Task: estimate the r2SCAN+U result for 9R-CsNiF3.
Answer: G 25.7 GPa, elastic modulus 65.7 GPa, ν 0.28, density 5.09 g/cm3, bulk modulus B 49.5 GPa and universal anisotropy index A^U 0.15

Q: What does hybrid DFT (HSE06) give for CrP2S6 [R3]?
A: The calculated energy gap is 0.00 eV.

Q: What does r2SCAN+rVV10 give for Na3AsBr6 [No. 14]?
A: The mh* (3° from c*) is 1.9 m_0, the mh* (3° from a) is 5.5 m_0 and the mh* (∥ b) is 13 m_0.

Q: What does r2SCAN+rVV10 give for C10H10Cu3N4O12 [No. 14]?
A: The number of electrons in occupied 3d states per Cu atom is 9.2, the copper 3d band centre (filled states only, valence band top at zero) is -1.95 eV, the number of electrons in occupied 2p states per C atom is 2.4, the carbon 2p band centre (filled states only, valence band top at zero) is -5.62 eV, the number of electrons in occupied 2p states per O atom is 4.8 and the oxygen 2p band centre (filled states only, valence band top at zero) is -4.15 eV.